Computed values

Q: What does scalar-relativistic LDA give for the isolated neutral Be–Na diatomic system (pair energy minus the sum of the isolated-atom energies, lowest state found) (remark: not checked against measurements)?
A: The interaction energy (0.05 Å apart) is 9150.7 eV, the interaction energy (0.07 Å apart) is 5872.5 eV, the interaction energy (0.1 Å apart) is 3530.6 eV, the interaction energy (0.125 Å apart) is 2492.1 eV, the interaction energy (0.15 Å apart) is 1834.5 eV and the interaction energy (0.2 Å apart) is 1086.5 eV.

Q: What does scalar-relativistic Hartree-Fock give for the isolated neutral Sn–Ta diatomic system (pair energy minus the sum of the isolated-atom energies, lowest state found) (remark: not checked against measurements)?
A: The interaction energy (0.4 Å apart) is 8082.6 eV, the interaction energy (0.45 Å apart) is 5566.0 eV, the interaction energy (0.5 Å apart) is 3949.8 eV, the interaction energy (0.6 Å apart) is 2147.3 eV, the interaction energy (0.7 Å apart) is 1232.2 eV and the interaction energy (0.8 Å apart) is 726.3 eV.

Task: estimate the scalar-relativistic r2SCAN result for the isolated neutral N–Ar diatomic system (pair energy minus the sum of the isolated-atom energies, lowest state found) (remark: not checked against measurements).
Answer: interaction energy (2.4 Å apart) 0.375 eV, interaction energy (2.6 Å apart) 0.172 eV, interaction energy (2.8 Å apart) 0.072 eV and interaction energy (3 Å apart) 0.026 eV

Task: estimate the scalar-relativistic PBE0 result for the isolated neutral Tc–Au diatomic system (pair energy minus the sum of the isolated-atom energies, lowest state found) (remark: not checked against measurements).
Answer: interaction energy (1.5 Å apart) 26.68 eV, interaction energy (1.6 Å apart) 16.75 eV, interaction energy (1.8 Å apart) 5.729 eV, interaction energy (2 Å apart) 0.702 eV and interaction energy (2.2 Å apart) -1.486 eV

Task: estimate the scalar-relativistic MP2 result for an isolated pair of neutral Al and Se atoms (lowest electronic state found, relative to the separate atoms) (remark: not checked against measurements).
Answer: interaction energy (0.5 Å apart) 900.7 eV, interaction energy (0.7 Å apart) 299.7 eV, interaction energy (0.8 Å apart) 180.0 eV, interaction energy (0.9 Å apart) 113.6 eV, interaction energy (1 Å apart) 74.58 eV and interaction energy (1.1 Å apart) 49.87 eV

Q: What does scalar-relativistic MP2 give for the isolated neutral Ne–Ta diatomic system (pair energy minus the sum of the isolated-atom energies, lowest state found) (remark: not checked against measurements)?
A: The interaction energy (0.25 Å apart) is 6975.1 eV, the interaction energy (0.3 Å apart) is 4486.7 eV, the interaction energy (0.35 Å apart) is 2970.4 eV, the interaction energy (0.4 Å apart) is 2044.6 eV, the interaction energy (0.45 Å apart) is 1454.3 eV and the interaction energy (0.5 Å apart) is 1056.6 eV.

Task: estimate the scalar-relativistic PBE0 result for the isolated neutral Co–Te diatomic system (pair energy minus the sum of the isolated-atom energies, lowest state found) (remark: not checked against measurements).
Answer: interaction energy (0.7 Å apart) 655.1 eV, interaction energy (0.8 Å apart) 402.0 eV, interaction energy (0.9 Å apart) 253.4 eV, interaction energy (1 Å apart) 159.2 eV, interaction energy (1.1 Å apart) 99.10 eV and interaction energy (1.2 Å apart) 62.93 eV

Q: What does scalar-relativistic CCSD(T) give for the isolated neutral Ne–Y diatomic system (pair energy minus the sum of the isolated-atom energies, lowest state found) (remark: not checked against measurements)?
A: The interaction energy (0.7 Å apart) is 273.7 eV, the interaction energy (0.8 Å apart) is 164.3 eV, the interaction energy (1.1 Å apart) is 46.09 eV, the interaction energy (1.2 Å apart) is 31.35 eV, the interaction energy (1.3 Å apart) is 21.18 eV and the interaction energy (1.4 Å apart) is 14.15 eV.

Task: estimate the scalar-relativistic ωB97M-V result for an isolated pair of neutral He and N atoms (lowest electronic state found, relative to the separate atoms) (remark: not checked against measurements).
Answer: interaction energy (0.6 Å apart) 21.51 eV, interaction energy (0.7 Å apart) 12.12 eV, interaction energy (0.8 Å apart) 7.606 eV, interaction energy (0.9 Å apart) 5.420 eV, interaction energy (1 Å apart) 4.316 eV and interaction energy (1.1 Å apart) 3.715 eV

Task: estimate the scalar-relativistic CCSD(T) result for an isolated pair of neutral H and P atoms (lowest electronic state found, relative to the separate atoms) (remark: not checked against measurements).
Answer: interaction energy (0.05 Å apart) 3137.3 eV, interaction energy (0.07 Å apart) 2019.8 eV, interaction energy (0.1 Å apart) 1217.5 eV, interaction energy (0.125 Å apart) 861.5 eV, interaction energy (0.15 Å apart) 636.9 eV and interaction energy (0.2 Å apart) 382.3 eV

Q: What does scalar-relativistic Hartree-Fock give for the isolated neutral Cu–Nb diatomic system (pair energy minus the sum of the isolated-atom energies, lowest state found) (remark: not checked against measurements)?
A: The interaction energy (1.3 Å apart) is 31.25 eV, the interaction energy (1.4 Å apart) is 20.85 eV, the interaction energy (1.5 Å apart) is 14.28 eV, the interaction energy (1.6 Å apart) is 10.03 eV, the interaction energy (1.8 Å apart) is 5.051 eV and the interaction energy (2 Å apart) is 2.476 eV.

Q: What does scalar-relativistic r2SCAN give for the isolated neutral S–Ni diatomic system (pair energy minus the sum of the isolated-atom energies, lowest state found) (remark: not checked against measurements)?
A: The interaction energy (0.2 Å apart) is 8531.0 eV, the interaction energy (0.25 Å apart) is 5340.0 eV, the interaction energy (0.3 Å apart) is 3487.3 eV, the interaction energy (0.35 Å apart) is 2345.1 eV, the interaction energy (0.4 Å apart) is 1622.3 eV and the interaction energy (0.45 Å apart) is 1160.5 eV.

Task: estimate the scalar-relativistic Hartree-Fock result for an isolated pair of neutral Se and Ag atoms (lowest electronic state found, relative to the separate atoms) (remark: not checked against measurements).
Answer: interaction energy (1.3 Å apart) 45.75 eV, interaction energy (1.4 Å apart) 29.56 eV, interaction energy (1.5 Å apart) 19.07 eV, interaction energy (1.6 Å apart) 12.16 eV, interaction energy (1.8 Å apart) 4.484 eV and interaction energy (2 Å apart) 1.034 eV

Task: estimate the scalar-relativistic MP2 result for an isolated pair of neutral Ti and Tl atoms (lowest electronic state found, relative to the separate atoms) (remark: not checked against measurements; lacks spin-orbit coupling, which matters here).
Answer: interaction energy (1.1 Å apart) 119.7 eV, interaction energy (1.2 Å apart) 80.21 eV, interaction energy (1.3 Å apart) 54.24 eV, interaction energy (1.4 Å apart) 36.95 eV, interaction energy (1.5 Å apart) 25.27 eV and interaction energy (1.6 Å apart) 17.33 eV

Task: estimate the scalar-relativistic Hartree-Fock result for the isolated neutral Mo–Re diatomic system (pair energy minus the sum of the isolated-atom energies, lowest state found) (remark: not checked against measurements; lacks spin-orbit coupling, which matters here).
Answer: interaction energy (1.8 Å apart) 6.222 eV and interaction energy (2 Å apart) 3.230 eV

Task: estimate the scalar-relativistic ωB97M-V result for an isolated pair of neutral Ga and Br atoms (lowest electronic state found, relative to the separate atoms) (remark: not checked against measurements).
Answer: interaction energy (2 Å apart) -3.233 eV

Task: estimate the scalar-relativistic Hartree-Fock result for the isolated neutral Sr–Cd diatomic system (pair energy minus the sum of the isolated-atom energies, lowest state found) (remark: not checked against measurements).
Answer: interaction energy (2.2 Å apart) 4.814 eV, interaction energy (2.4 Å apart) 3.019 eV, interaction energy (2.6 Å apart) 1.961 eV, interaction energy (2.8 Å apart) 1.361 eV, interaction energy (3 Å apart) 0.905 eV and interaction energy (3.25 Å apart) 0.507 eV

Q: What does scalar-relativistic r2SCAN give for the isolated neutral H–Ag diatomic system (pair energy minus the sum of the isolated-atom energies, lowest state found) (remark: not checked against measurements)?
A: The interaction energy (0.25 Å apart) is 616.0 eV, the interaction energy (0.3 Å apart) is 420.4 eV, the interaction energy (0.35 Å apart) is 292.7 eV, the interaction energy (0.4 Å apart) is 206.1 eV, the interaction energy (0.45 Å apart) is 146.7 eV and the interaction energy (0.5 Å apart) is 105.6 eV.

Q: What does scalar-relativistic r2SCAN give for an isolated pair of neutral Br and Xe atoms (lowest electronic state found, relative to the separate atoms) (remark: not checked against measurements)?
A: The interaction energy (2.2 Å apart) is 3.065 eV, the interaction energy (2.4 Å apart) is 1.264 eV, the interaction energy (2.6 Å apart) is 0.406 eV, the interaction energy (2.8 Å apart) is 0.033 eV and the interaction energy (3 Å apart) is -0.105 eV.

Q: What does scalar-relativistic MP2 give for the isolated neutral Co–Bi diatomic system (pair energy minus the sum of the isolated-atom energies, lowest state found) (remark: not checked against measurements; lacks spin-orbit coupling, which matters here)?
A: The interaction energy (1 Å apart) is 195.0 eV, the interaction energy (1.1 Å apart) is 124.3 eV and the interaction energy (2.2 Å apart) is -0.830 eV.

Task: estimate the scalar-relativistic ωB97M-V result for the isolated neutral Se–Ba diatomic system (pair energy minus the sum of the isolated-atom energies, lowest state found) (remark: not checked against measurements).
Answer: interaction energy (0.7 Å apart) 922.8 eV, interaction energy (0.8 Å apart) 559.0 eV, interaction energy (0.9 Å apart) 352.3 eV, interaction energy (1 Å apart) 232.2 eV, interaction energy (1.1 Å apart) 157.6 eV and interaction energy (1.2 Å apart) 108.3 eV

Task: estimate the scalar-relativistic LDA result for the isolated neutral I–W diatomic system (pair energy minus the sum of the isolated-atom energies, lowest state found) (remark: not checked against measurements; lacks spin-orbit coupling, which matters here).
Answer: interaction energy (2 Å apart) 0.562 eV, interaction energy (2.2 Å apart) -2.474 eV and interaction energy (2.4 Å apart) -3.595 eV

Q: What does scalar-relativistic PBE0 give for an isolated pair of neutral Sn and W atoms (lowest electronic state found, relative to the separate atoms) (remark: not checked against measurements; lacks spin-orbit coupling, which matters here)?
A: The interaction energy (1.1 Å apart) is 182.8 eV, the interaction energy (1.2 Å apart) is 120.4 eV, the interaction energy (1.3 Å apart) is 79.45 eV, the interaction energy (1.4 Å apart) is 52.65 eV, the interaction energy (1.5 Å apart) is 34.50 eV and the interaction energy (1.6 Å apart) is 22.41 eV.

Task: estimate the scalar-relativistic LDA result for the isolated neutral O–Ta diatomic system (pair energy minus the sum of the isolated-atom energies, lowest state found) (remark: not checked against measurements; lacks spin-orbit coupling, which matters here).
Answer: interaction energy (0.8 Å apart) 139.9 eV, interaction energy (0.9 Å apart) 76.66 eV, interaction energy (1 Å apart) 40.80 eV, interaction energy (1.1 Å apart) 19.58 eV, interaction energy (1.2 Å apart) 6.350 eV and interaction energy (1.3 Å apart) -1.684 eV